First-principles data

We ran r2SCAN ΔSCF on r2SCAN+rVV10 geometries on a surface Si atom (bonded to C and 3 Si; 1.9 Å below the surface's top heavy atom; one of 9 alike) of (111)-oriented silicon with its outermost atoms capped 1:1 by CH₃ and found that its Si 2p3/2 binding energy (referenced to the vacuum level, calibrated to one measured line) is 103.33 eV, its silicon 2p3/2 core-electron binding energy shift (ΔCEBE) from the same level in the substrate is 0.28 eV, its initial-state contribution to the Si 2p3/2 core-level shift relative to the substrate peak is 0.05 eV and its final-state (screening) contribution to the Si 2p3/2 binding energy shift from the substrate line is 0.23 eV.